Simulation summary

cubic InP in F-43m, no. 216, P_In–Sn_In center, charge +1, Cs symmetry, local vibrational mode: the 11th highest of 11, in a phonon gap; DFT (r2SCAN); angle between ⟨110⟩ and the displacement of the defect P atom 4 °